Q: What does r2SCAN with HSE06 band edges give for interstitial Mo in wurtzite BeO (P6_3mc, No. 186) (under the most favourable growth conditions for the dopant, Δμ_Mo = 0 eV relative to the elemental phase) (remark: a lower state may be missing; an unsure finite-size correction; not checked against measurements)?
A: The energy of formation for net charge +6 with the electron chemical potential at the VBM is -2.36 eV, the energy of formation for net charge +3 with the electron chemical potential at the VBM is -0.45 eV, the energy of formation for net charge +2 with the electron chemical potential at the VBM is 3.44 eV, the energy of formation for net charge -3 with the electron chemical potential at the VBM is 39.42 eV and the energy of formation for net charge -4 with the electron chemical potential at the VBM is 47.47 eV.

Task: estimate the r2SCAN result for amorphous indium silicon oxide (In:Si = 5:1 in atomic ratio) with interstitial hydrogen (q = -1, hydroxyl with O–Si = 1.67 Å and O–In = 2.24 Å, next O at 1.74 Å from H) (remark: a learned potential made the glass; this method's wavenumbers just missed their lab check).
Answer: harmonic O-H stretching frequency 2957 cm⁻¹, oxygen–hydrogen bond length 1.004 angstrom and net Bader charge of H 0.66 e

Task: estimate the HSE06 on r2SCAN geometries result for a Zn atom (bonded to 5 O; 3.70 Å from the defect) at an O vacancy holding one H (charge -1; as H on metal; the missing O was bonded to 1 In and 2 Zn; nearest metals Zn at 1.6 Å, Zn at 1.9 Å, In at 2.0 Å, Zn at 3.0 Å and Zn at 3.1 Å) in amorphous InGaZnO_x (In/Ga/Zn molar ratio 1/1/2) (remark: such values missed their lab check; a learned potential made the glass; it may ionize in a larger cell; metals trap two of the electrons, and in HSE06 such forms are almost never as stable as charge +1).
Answer: C_Q (e²qQ/h) of ⁶⁷Zn -34.3 MHz

Task: estimate the PBE0-D3(BJ)//ωB97X-D3(BJ) result for the gas-phase dissociative ionization e⁻ + SnMe3(SiMe3) → SnMe2(SiMe3) + CH3⁺ + 2 e⁻ (remark: not checked against measurements).
Answer: thermochemical threshold Eth(0 K) 12.78 eV

Q: What does PBEsol on r2SCAN geometries give for interstitial fluorine at a coherent (112) twin boundary in W (Im-3m, No. 229) (remark: not checked against measurements; may not be converged with the cell's size)?
A: The defect–fault interaction energy at the energetically preferred fault site, negative if attractive is -1.428 eV.

Q: What does ωB97X-D3(BJ) give for gaseous GeI (name: iodogermylidyne radical)?
A: The Ge–I separation is 2.496 angstrom.

Task: estimate the HSE06 result for a near-interface H_i at the GaN(0001)/Al2O3 interface (3.5 Å from interface 2 toward the GaN bulk, N-polar GaN(000-1) in contact with Al2O3, +1 charge state bonded to 1 N, -1 charge state bonded to 3 Ga) (remark: one site in one model; its depth differs with its charge; this method missed its lab check).
Answer: (+1/-1) charge transition level above the VBM of GaN 3.01 eV, EC − Et (+1/-1, GaN) 0.20 eV, E(+1/-1) − EV, with EV of amorphous Al2O3 4.49 eV and (+1/-1) charge transition level below the CBM of amorphous Al2O3 0.95 eV

Q: What does LAK on r2SCAN geometries give for a Ga atom (neighbours O at 1.82, 1.85, 1.89 and 1.95 Å; nearest metal Ga at 3.03 Å; 2.82 Å from the defect) at interstitial H (charge 0; as H on metal; nearest metals Zn at 1.7 Å, Ga at 2.2 Å, Zn at 2.8 Å, Ga at 2.8 Å and Ga at 3.0 Å) in amorphous-phase InGaZnO4 (remark: a learned potential made the glass; this form is never the stable one in HSE06)?
A: The s-orbital spin population in the atom's PAW sphere is -0.004 electrons, the p contribution to the atom's net spin in its projector augmented-wave (PAW) sphere is -0.004 electrons and the spin-up minus spin-down d occupation in the atom's PAW sphere is 0.002 electrons.